Computed values

Formula  Theory  Remark  Result
Au3Ta on amorphous HfO2  r2SCAN meta-GGA  a learned potential made the glass  work function of the metal surface exposed by separating the interface 4.64 eV; ideal work of separation with unrelaxed surfaces 1.08 J m⁻²
HfSiO₄ covered by Sc  r2SCAN meta-GGA  a learned potential made the glass  work function of the metal surface exposed by separating the interface 2.99 eV; ideal work of separation with unrelaxed surfaces 3.91 J m⁻²
HfO₂ covered by La₃Au  r2SCAN meta-GGA  a learned potential made the glass  work function of the metal surface exposed by separating the interface 2.67 eV
HfO₂ covered by Ag  r2SCAN meta-GGA  a learned potential made the glass  work function of the metal surface exposed by separating the interface 4.01 eV; ideal work of separation with unrelaxed surfaces 0.515 J m⁻²
HfO₂ covered by IrSr  r2SCAN meta-GGA  a learned potential made the glass  work function of the metal surface exposed by separating the interface 2.58 eV; ideal work of separation with unrelaxed surfaces 2.56 J m⁻²
ZrO₂ covered by BaPt  r2SCAN meta-GGA  a learned potential made the glass  work function of the metal surface exposed by separating the interface 2.29 eV; ideal work of separation with unrelaxed surfaces 1.87 J m⁻²